compound & system & functional & remark & minimum bond distance r_min(Ru–Al) [Å] & distance from Ru to its farthest bonded Al neighbor [Å] & shortest Ru-Ru bond distance [Å] & maximum bond distance r_max(Ru–Ru) [Å] & ruthenium–carbon bond distance to the adsorbate [Å] & ruthenium–aluminum bond distance to the adsorbate [Å] \\
\hline
bare RuAl (110) substrate & surface Ru atom (bonded to 6 Al and 4 Ru, and to C and Al of the adsorbate; 0.2 Å above the adsorbate-free surface's top heavy atom) beside reacted AlMe2Cl (split into C2H6Al (on Ru) and Cl (on Al and Ru)), coverage 1.00 per nm² & r²SCAN+rVV10 & other products may be lower & 2.56 & 2.71 & 2.94 & 3.14 & 2.32 & 2.44 \\